Simulation summary

[r²SCAN+rVV10] Ti adatom on Re(0001): distance to the nearest Re atom (at the easiest hop's saddle) = 2.42 Å, height above the clean surface's outermost atom (at the easiest hop's saddle) = 1.96 Å, Bader charge (at the easiest hop's saddle) = 0.97 e, magnitude of its Hirshfeld spin moment (at the easiest hop's saddle) = 1.04 μB